Simulation summary

the gas-phase addition OsO4 + NH3 → OsO2(NH2O)(OH) / PW6B95-D3(BJ)//ωB97X-D3(BJ) (remark: not checked against measurements) / H(products) − H(reactants) at 298 K 81.7 kJ/mol
gas-phase protolysis Ru(C2H5)Cp(CO)2 + CH3OH → Ru(C2H5)(CH3O)(CO)2 + CpH / PW6B95-D3(BJ)//ωB97X-D3(BJ) (remark: the same calculation in ωB97M-V missed its lab check on transition metals' reaction enthalpies) / H(products) − H(reactants) at 298 K 166.9 kJ/mol
the gas-phase reaction InH2(OiPr) → InH2(OH) + propene / r2SCAN-D4//PBE0-D3(BJ) (remark: not checked against measurements) / molar enthalpy of reaction, Δ_rH_m, at 298 K 61.6 kJ/mol
the gas-phase reaction SiI3CH3 → SiI2CH3 + I / r2SCAN-D4//PBE0-D3(BJ) / 298 K enthalpy of reaction 277.7 kJ/mol
gas-phase ligand-exchange reaction RhCl3 + Al(CH3)3 → Rh(CH3)Cl2 + Al(CH3)2Cl / CCSD(T)//ωB97X-D3(BJ) (remark: not checked against measurements; a ground state's spin is unsure; a large T1 diagnostic) / H(products) − H(reactants) at 298 K -168.7 kJ/mol
vapor-phase conversion of TaCl5 to Ta(CH3N(CH3)NH)Cl4 by protonolysis with (CH3)2NNH2 (byproduct HCl) / ωB97M-V//ωB97X-D3(BJ) (remark: this method missed its lab check on transition metals' reaction enthalpies) / H(products) − H(reactants) at 298 K -33.3 kJ/mol / reaction Gibbs free energy (T = 100 °C, p = 1 bar) -24.4 kJ/mol / reaction Gibbs free energy (T = 200 °C, p = 1 bar) -22.0 kJ/mol / reaction Gibbs free energy (T = 300 °C, p = 1 bar) -19.8 kJ/mol / reaction Gibbs free energy (T = 400 °C, p = 1 bar) -17.7 kJ/mol
the gas-phase abstraction RuOF4 + SiH3 → RuOF3 + SiH3F / ωB97M-V//ωB97X-D3(BJ) (remark: this method missed its lab check on transition metals' reaction enthalpies) / H(products) − H(reactants) at 298 K -361.1 kJ/mol / reaction Gibbs free energy (T = 100 °C, p = 1 bar) -373.8 kJ/mol / reaction Gibbs free energy (T = 200 °C, p = 1 bar) -376.8 kJ/mol / reaction Gibbs free energy (T = 300 °C, p = 1 bar) -379.8 kJ/mol / reaction Gibbs free energy (T = 400 °C, p = 1 bar) -382.6 kJ/mol
silyl-transfer reaction SiBr4 + Si2H6 → SiH3SiBr3 + SiH3Br in the gas phase / PBE0-D3(BJ)//ωB97X-D3(BJ) (remark: not checked against measurements) / H(products) − H(reactants) at 298 K -12.8 kJ/mol
the gas-phase protolysis SiF4 + HCOOH → SiF3OCHO + HF / ωB97M-V//ωB97X-D3(BJ) / H(products) − H(reactants) at 298 K 54.3 kJ/mol / reaction Gibbs free energy (T = 100 °C, p = 1 bar) 55.9 kJ/mol / reaction Gibbs free energy (T = 200 °C, p = 1 bar) 56.4 kJ/mol / reaction Gibbs free energy (T = 300 °C, p = 1 bar) 56.8 kJ/mol / reaction Gibbs free energy (T = 400 °C, p = 1 bar) 57.1 kJ/mol
gas-phase reaction ZnMe(NHEt) → ZnMe(NH2) + C2H4 / PBE0-D3(BJ) (remark: not checked against measurements) / molar enthalpy of reaction, Δ_rH_m, at 298 K 74.4 kJ/mol / ΔrS(298 K, 1 bar) 151 J/(mol K)
gas-phase reaction Ir(MeCp)(chd) + H2O → Ir(OH)(chd) + MeCpH, chd: 1,3-cyclohexadiene / r2SCAN-D4//PBE0-D3(BJ) (remark: not checked against measurements) / molar enthalpy of reaction, Δ_rH_m, at 298 K 165.8 kJ/mol
gas-phase reaction Ir(MeCp)(cod) → Ir(cod) + MeCp, cod: 1,5-cyclooctadiene / ωB97M-V//PBE0-D3(BJ) (remark: not checked against measurements) / 298 K enthalpy of reaction 476.9 kJ/mol
the gas-phase reaction InH3 + H2O → InH2(OH) + H2 / ωB97M(2)//PBE0-D3(BJ) (remark: not checked against measurements) / molar enthalpy of reaction, Δ_rH_m, at 298 K -29.9 kJ/mol
gas-phase reaction Al(CH3CH(CH3)O)I2 → Al(CH3)I2 + CH3CHO / ωB97M-V//PBE0-D3(BJ) (remark: not checked against measurements) / 298 K enthalpy of reaction 160.1 kJ/mol
gas-phase addition reaction of MoO2Cl2 with BH3 giving MoH(O)(BH2O)Cl2 / r2SCAN-D4//ωB97X-D3(BJ) (remark: not checked against measurements) / H(products) − H(reactants) at 298 K -79.7 kJ/mol
gas-phase reaction Al(CH3CH(CH2)CH3)2Cl → AlH(CH3CH(CH2)CH3)Cl + CH3C(CH2)CH3 / ωB97M-V//PBE0-D3(BJ) (remark: this method missed its lab check) / 298 K enthalpy of reaction 111.1 kJ/mol
gas-phase reaction AsH2Me → AsH + CH4 / r2SCAN-D4//PBE0-D3(BJ) (remark: not checked against measurements) / molar enthalpy of reaction, Δ_rH_m, at 298 K 114.2 kJ/mol
the gas-phase reaction Al(MeCp)(CH3)2 → AlH(CH3)2 + cyclo[C(CH2)CHCHCHCH] / rev-vdW-DF2//PBE0-D3(BJ) (remark: the same calculation in ωB97M-V missed its lab check) / 298 K enthalpy of reaction 176.3 kJ/mol
gas-phase reaction Ga(nBu)Cl2 → GaHCl2 + C4H8, C4H8: 1-butene / CCSD(T)//PBE0-D3(BJ) (remark: not checked against measurements) / molar enthalpy of reaction, Δ_rH_m, at 298 K 121.2 kJ/mol
silyl-transfer reaction Zn(C2H5)2 + SiHCl3 → Zn(SiCl3)(C2H5) + C2H6 in the gas phase / PBE0-D3(BJ)//ωB97X-D3(BJ) (remark: not checked against measurements) / H(products) − H(reactants) at 298 K -65.4 kJ/mol
gas-phase reaction MoH2Cp2 + cyclo[OSiH2OSiH2OSiH2OSiH2] → MoH(OSiH2OSiH2OSiH2OSiH3)Cp2, second reactant: a molecular model of a siloxane ring of four Si; surface modeled: silica / r2SCAN-D4//ωB97X-D3(BJ) (remark: not checked against measurements) / H(products) − H(reactants) at 298 K 89.2 kJ/mol
gas-phase protolysis WH2Cp2 + N2H4 → WH2(NH2NH)Cp + CpH / PW6B95-D3(BJ)//ωB97X-D3(BJ) (remark: the same calculation in ωB97M-V missed its lab check on transition metals' reaction enthalpies) / H(products) − H(reactants) at 298 K 140.1 kJ/mol
the gas-phase reaction TaF4(OEt) → TaHF4 + MeCHO / PBE0-D3(BJ) (remark: not checked against measurements) / molar enthalpy of reaction, Δ_rH_m, at 298 K 231.1 kJ/mol / ΔrS(298 K, 1 bar) 160 J/(mol K)
gas-phase reaction cyclo[C(CH(CH3)2)CH2CH2CH(CH3)CH2CH] → cyclo[C(C(CH2)(CH3))CH2CH2CH(CH3)CH2CH] + H2 / r2SCAN-D4//PBE0-D3(BJ) (remark: not checked against measurements) / 298 K enthalpy of reaction 105.2 kJ/mol
gas-phase reaction SiCl3(CH2CH2CH3) + SiH3NHSiH3 → SiCl2(N(SiH3)2)(CH2CH2CH3) + HCl, second reactant: a molecular model of an imide bridge; surface modeled: silicon nitride / ωB97M-V//ωB97X-D3(BJ) (remark: not checked against measurements) / H(products) − H(reactants) at 298 K 12.4 kJ/mol / reaction Gibbs free energy (T = 100 °C, p = 1 bar) 31.4 kJ/mol / reaction Gibbs free energy (T = 200 °C, p = 1 bar) 35.9 kJ/mol / reaction Gibbs free energy (T = 300 °C, p = 1 bar) 40.3 kJ/mol / reaction Gibbs free energy (T = 400 °C, p = 1 bar) 44.5 kJ/mol
gas-phase ligand-exchange reaction Al(C2H5)3 + AlH3 → AlH(C2H5)2 + AlH2(C2H5) / CCSD(T)//ωB97X-D3(BJ) (remark: not checked against measurements) / H(products) − H(reactants) at 298 K 1.4 kJ/mol
the gas-phase reaction Ca(dmap)2 + H2O → Ca(OH)(dmap) + Hdmap, dmap: 1-dimethylamino-2-propoxo / r2SCAN-D4//PBE0-D3(BJ) (remark: not checked against measurements) / molar enthalpy of reaction, Δ_rH_m, at 298 K 47.3 kJ/mol
gas-phase reaction cyclo[CH(CH(CH3)2)CH2CH2CH(CH3)CH2CH2] → cyclo[CH(CH(CH3)2)CH2CH2CH(CH3)CHCH] + H2 / optB88-vdW//PBE0-D3(BJ) (remark: not checked against measurements) / 298 K enthalpy of reaction 99.9 kJ/mol
the gas-phase reaction Ru(cymene)(tmm) → Ru(tmm) + cymene, cymene: p-cymene, tmm: trimethylenemethane / ωB97M(2)//PBE0-D3(BJ) (remark: not checked against measurements; far from the other functionals) / 298 K enthalpy of reaction 357.7 kJ/mol
gas-phase reaction MoCpMe(CO)3 + NH3 → MoCp(NH2)(CO)3 + CH4 / ωB97M(2)//PBE0-D3(BJ) (remark: not checked against measurements) / molar enthalpy of reaction, Δ_rH_m, at 298 K -3.5 kJ/mol
gas-phase reaction Al(CH3CH(CH2)CH3)3 → Al(CH3CH(CH2)CH3)2(CH3) + CH3CHCH2 / RPBE//PBE0-D3(BJ) (remark: not checked against measurements) / 298 K enthalpy of reaction 36.0 kJ/mol
gas-phase reaction Hf(NMe2)3(NEt2) → HfH(NMe2)3 + EtN=CHMe / PBE0-D3(BJ) (remark: not checked against measurements) / molar enthalpy of reaction, Δ_rH_m, at 298 K 177.9 kJ/mol / ΔrS(298 K, 1 bar) 186 J/(mol K)